According to DFT-PBEsol, AlHf<sub>2</sub>Si<sub>2</sub>(100) surface [No. 71] (9.6 Å thick film) has a surface energy σ of 1.95 J m⁻².
At the PBEsol+DMFT level, a neutral Al vacancy in TiAl [I41/amd] (36-atom cell) shows a maximum PM-phase persistent d-shell moment of 0.220 μ_B and a largest instantaneous d-electron local moment of 1.678 μ_B.
At the DFT-r2SCAN level, TaTi<sub>4</sub>C<sub>4</sub> [No. 87] shows a length of lattice vector a of 6.917 Å and a c lattice constant of 4.304 Å.
According to DFT-PBEsol, a (101) film of LaSc5Zn4 (about 10 Å thick (on the ordered crystal's own axes)) has an electronic density of states near the Fermi level (within about 0.2 eV) of 1.291 states/eV per atom.
At the DFT-r2SCAN level, GaTa<sub>4</sub>GeC<sub>2</sub> [No. 38] shows an electronic density of states near the Fermi level (within about 0.4 eV) of 0.368 states/eV per atom.
According to HISS, the (10-10) surface of CoPt5 [P-62m] (8.2 Å film) (remark: doubtful: it includes the strain energy of another functional's geometry) has a surface energy σ of 1.50 J m⁻².
At the DFT-HSE06 level, YScInN3 [P4/nmm] shows a calculated maximum gap around the Fermi energy of 1.661 eV and a calculated highest occupied to lowest unoccupied eigenvalue gap of 1.661 eV.
At the MACE-MPA-0 (machine-learned potential) level, a neutral Ta-on-Ti antisite in Ti2TaMoS8 [Imm2] (24-atom cell, from the pure elements) (remark: doubtful: it includes the strain energy of another functional's geometry) shows a ΔE<sub>f</sub> of -0.03 eV.